Crystal & Space group & System & Method & Remark & Result & lab value \\
\hline
galena (lead monosulfide) & - & (001) face, 18.0 Å slab & DFT (LDA) & - & E$_{vac}$ − E$_{CBM}$ 3.81 eV & PbS (Fm-3m): electron affinity 4.6 eV (300 K) \\
monoclinic Ba$_4$SnPbO$_8$ & P2/m & - & DFT (r2SCAN) & - & CBM effective mass 0.54 mₑ & - \\
(11$\bar{2}$0)-oriented rhombohedral ordered Si$_{0.5}$Ge$_{0.25}$Sn$_{0.25}$ surface & R3m & 6.2 Å thick hydrogen-passivated film & DFT (PBE) & - & calculated E$_{gap}$ 1.50 eV & - \\
moganite (silicon(IV) oxide) & - & (001) face, 3.4 Å slab & AM05 & doubtful: it includes the strain energy of another functional's geometry & surface energy σ 0.89 J m-2 & SiO2 (phase not stated): mean surface energy 0.307 J/m² (silica) \\
monoclinic GeSi$_2$N$_4$ & Pm & Sb$_\text{Si}$ defect (site 3 of 4), doped with 8.33% antimony & DFT (PBE) & - & cell parameter a 7.855 Å; b 3.038 Å; c lattice constant 7.902 Å; mean dopant-site bond length (CN = 4) 2.075 Å; lattice volume change on a per-atom basis 3.107 % & - \\
trigonal BaNbSbO$_6$ & P312 & - & GW (G₀W₀@PBE) & - & calculated E$_{gap}$ 4.12 eV & - \\
cubic NiCoAl & F$\bar{4}$3m & - & revPBE & - & electronic DOS in a window of about ±0.2 eV centered on the Fermi energy 1.542 states/eV per atom; average band velocity magnitude at E$_F$ 1.794 10⁵ m/s; degree of spin polarisation around E$_F$ -67.13 %; maximum atom-resolved spin moment 0.900 Bohr magnetons & - \\
monoclinic IrPtNi$_2$Si$_4$ & Pm & Al$_\text{Ni}$ defect (site 2 of 2), 1 of 8 replaced & DFT (r2SCAN) & - & electronic DOS in a window of about ±0.4 eV centered on the Fermi energy 0.284 states/eV per atom & - \\
(001)-oriented orthorhombic bismuth selenide chloride surface & Pnma & 7.5 Å slab & AM05 & - & ionization energy 5.85 eV & - \\
NbSeSBr2 & P-1 & - & HSE06@PBE & - & calculated lowest direct band-gap energy E$_{dir}$ 2.190 eV & - \\
WVS2Se2 & P3m1, No. 156 & neutral Se-on-S antisite defect (next to 3 V), 24-atom cell & PBE+D3(BJ) & - & average outward breathing displacement of the defect's nearest neighbours 0.039 Å; max. displacement of host atoms 0.041 Å & - \\
orthorhombic KAgAlF$_5$ & Pmmm & - & RPBE & doubtful & reciprocal of the direction-averaged inverse hole effective mass 5.385 mₑ & - \\